DFT results

trigonal RbSbTeO6 in No. 149 by r2SCAN shifted to the HSE06 gap -> long-wavelength refractive index 1.71, ε_∞ 2.92, refractive index at 589 nm 1.73, Δn (long-wavelength limit) 0.055, double refraction for 589 nm light 0.060, V-number 42
rhombohedral CaSnB2S6 in No. 148 by r2SCAN shifted to the HSE06 gap -> long-wavelength refractive index 2.47, ε_∞ 6.12, refractive index at 589 nm 2.93, Δn (long-wavelength limit) 0.416, double refraction for 589 nm light 0.861, direct absorption onset at α = 1 μm⁻¹ 2.09 eV
orthorhombic CaCoSnO4 in No. 74 by r2SCAN+U shifted to the HSE06 gap -> long-wavelength refractive index 1.89, ε_∞ 3.56, refractive index at 589 nm 1.92, Δn (long-wavelength limit) 0.035, double refraction for 589 nm light 0.037, V-number 33
orthorhombic CaGeN2 in No. 33 by r2SCAN shifted to the HSE06 gap -> long-wavelength refractive index 2.18, ε_∞ 4.77, refractive index at 589 nm 2.25, Δn (long-wavelength limit) 0.063, double refraction for 589 nm light 0.064, V-number 26
trigonal ordered Rb0.5K1.5SeO3 in No. 147 by r2SCAN shifted to the HSE06 gap -> long-wavelength refractive index 1.63, ε_∞ 2.66, refractive index at 589 nm 1.65, Δn (long-wavelength limit) 0.094, double refraction for 589 nm light 0.102, V-number 42
orthorhombic perovskite BaPuO3 by r2SCAN shifted to the HSE06 gap -> long-wavelength refractive index 2.13, ε_∞ 4.56, refractive index at 589 nm 2.24, Δn (long-wavelength limit) 0.035, double refraction for 589 nm light 0.054, direct absorption onset at α = 1 μm⁻¹ 2.85 eV
cubic In4SnSe4 in No. 205 by r2SCAN+rVV10 shifted to the HSE06 gap -> long-wavelength refractive index 2.96, ε_∞ 8.78, refractive index at 589 nm 3.46, direct absorption onset at α = 1 μm⁻¹ 1.75 eV, calculated absorption onset energy minus bandgap 0.03 eV, direct absorption onset at α = 10 μm⁻¹ 2.54 eV
monoclinic K2VF6 in No. 12 by r2SCAN+U shifted to the HSE06 gap -> long-wavelength refractive index 1.53, ε_∞ 2.35, refractive index at 589 nm 1.55, Δn (long-wavelength limit) 0.026, double refraction for 589 nm light 0.028, V-number 46
Li2MnI4 in I-42m by r2SCAN+U+rVV10 shifted to the HSE06 gap -> long-wavelength refractive index 1.89, ε_∞ 3.58, refractive index at 589 nm 1.94, Δn (long-wavelength limit) 0.040, double refraction for 589 nm light 0.043, V-number 24
Ruddlesden–Popper Na2Gd2Ti3O10 by r2SCAN shifted to the HSE06 gap -> long-wavelength refractive index 2.11, ε_∞ 4.44, refractive index at 589 nm 2.17, Δn (long-wavelength limit) 0.036, double refraction for 589 nm light 0.033, V-number 26
rhombohedral C6H18B3Cl6N3Si3 in No. 161 by r2SCAN+rVV10 shifted to the HSE06 gap -> long-wavelength refractive index 1.64, ε_∞ 2.70, refractive index at 589 nm 1.66, Δn (long-wavelength limit) 0.076, double refraction for 589 nm light 0.081, V-number 50
ZnP4 in P21/c by r2SCAN shifted to the HSE06 gap -> long-wavelength refractive index 3.48, ε_∞ 12.1, refractive index at 589 nm 3.99, Δn (long-wavelength limit) 0.218, double refraction for 589 nm light 0.343, direct absorption onset at α = 1 μm⁻¹ 1.19 eV
monoclinic RbSnPS4 in No. 11 by r2SCAN+rVV10 shifted to the HSE06 gap -> long-wavelength refractive index 2.43, ε_∞ 5.91, refractive index at 589 nm 2.64, Δn (long-wavelength limit) 0.127, double refraction for 589 nm light 0.240, direct absorption onset at α = 1 μm⁻¹ 2.51 eV
TlBF4 in Pnma by r2SCAN shifted to the HSE06 gap -> long-wavelength refractive index 1.56, ε_∞ 2.44, refractive index at 589 nm 1.58, Δn (long-wavelength limit) 0.003, double refraction for 589 nm light 0.003, V-number 49
monoclinic AuNb(PO4)2 in No. 12 by r2SCAN shifted to the HSE06 gap -> long-wavelength refractive index 1.83, ε_∞ 3.34, refractive index at 589 nm 1.90, Δn (long-wavelength limit) 0.035, double refraction for 589 nm light 0.052, direct absorption onset at α = 1 μm⁻¹ 2.66 eV
triclinic C8H6BrIN2O3 in No. 2 by r2SCAN+rVV10 shifted to the HSE06 gap -> long-wavelength refractive index 1.90, ε_∞ 3.63, refractive index at 589 nm 2.01, Δn (long-wavelength limit) 0.499, double refraction for 589 nm light 0.639, V-number 8.3
tetragonal TlSr2Nb3O10 in No. 123 by r2SCAN shifted to the HSE06 gap -> long-wavelength refractive index 2.11, ε_∞ 4.45, refractive index at 589 nm 2.17, Δn (long-wavelength limit) 0.046, double refraction for 589 nm light 0.041, V-number 25
orthorhombic PuSI in No. 59 by r2SCAN+rVV10 shifted to the HSE06 gap -> long-wavelength refractive index 2.25, ε_∞ 5.06, refractive index at 589 nm 2.54, Δn (long-wavelength limit) 0.216, double refraction for 589 nm light 0.503, direct absorption onset at α = 1 μm⁻¹ 2.35 eV
orthorhombic Na9Co2O7 in No. 29 by r2SCAN+U shifted to the HSE06 gap -> long-wavelength refractive index 1.73, ε_∞ 2.98, refractive index at 589 nm 1.78, Δn (long-wavelength limit) 0.012, double refraction for 589 nm light 0.013, V-number 16
Rb2Nb(IO3)6 in R-3 by r2SCAN shifted to the HSE06 gap -> long-wavelength refractive index 2.05, ε_∞ 4.19, refractive index at 589 nm 2.16, Δn (long-wavelength limit) 0.107, double refraction for 589 nm light 0.243, direct absorption onset at α = 1 μm⁻¹ 1.61 eV
monoclinic ordered Ge0.5Si0.5 in No. 12 by r2SCAN shifted to the HSE06 gap -> long-wavelength refractive index 3.55, ε_∞ 12.6, refractive index at 589 nm 4.43, Δn (long-wavelength limit) 0.173, double refraction for 589 nm light 0.772, direct absorption onset at α = 1 μm⁻¹ 1.86 eV
trigonal GdSiBO5 in No. 144 by r2SCAN shifted to the HSE06 gap -> long-wavelength refractive index 1.71, ε_∞ 2.91, refractive index at 589 nm 1.72, Δn (long-wavelength limit) 0.012, double refraction for 589 nm light 0.013, V-number 91
monoclinic SiPN3 in No. 9 by r2SCAN shifted to the HSE06 gap -> long-wavelength refractive index 1.94, ε_∞ 3.77, refractive index at 589 nm 1.97, Δn (long-wavelength limit) 0.095, double refraction for 589 nm light 0.106, V-number 48
rhombohedral NaNb3Cl8 in No. 166 by r2SCAN shifted to the HSE06 gap -> long-wavelength refractive index 2.35, ε_∞ 5.51, refractive index at 589 nm 2.11, Δn (long-wavelength limit) 0.573, double refraction for 589 nm light 0.422, direct absorption onset at α = 1 μm⁻¹ 1.77 eV